Computed values

| crystal | case | theory | remark | energy gain per atom on clustering of isolated adatoms (positive if clustering is favourable) [eV] | adatom detachment energy (one atom, final state an isolated adatom) [eV] | binding energy per atom relative to free atoms (positive = bound) [eV] | energy to split into supported clusters of 4 and 2 atoms [eV] | energy to split into supported clusters of 3 and 3 atoms [eV] |
|---|---|---|---|---|---|---|---|---|
| a 6-atom In cluster on Mo(110) | lowest form found, unreacted with the surface | r²SCAN+rVV10 | this method missed its lab check; a larger cell may hold a lower, longer shape | 0.24 | 0.31 | 3.58 | 0.33 | 0.45 |